DFT results

Calculations on the sublimation reaction 2 NbOCl3(s) → Nb2Cl6O2(g) (one-dimensional polymer, space group P-421m, primitive-cell Z = 4) with r2SCAN-D4//rev-vdW-DF2 (remark: the same calculation in rev-vdW-DF2 missed its lab check on differences between like compounds) yield a static sublimation energy (no vibrations) of 172.5 kJ/mol and a sublimation enthalpy at 298 K of 168.7 kJ/mol.

With r2SCAN-D4//rev-vdW-DF2, we obtain for the sublimation 1/2 Al2(C5H8N3)2(Me)4(s) → AlC7H14N3(g) (C5H8N3 has SMILES C1CN2CC[N-]C2=N1) (molecular crystal, space group P-1, 2 formula units per primitive cell, an ordered model of a disordered crystal) (remark: the same calculation in rev-vdW-DF2 missed its lab check on differences between like compounds) a static sublimation energy (no vibrations) of 206.7 kJ/mol and a sublimation enthalpy at 298 K (estimated as the static energy minus 2RT) of 201.8 kJ/mol.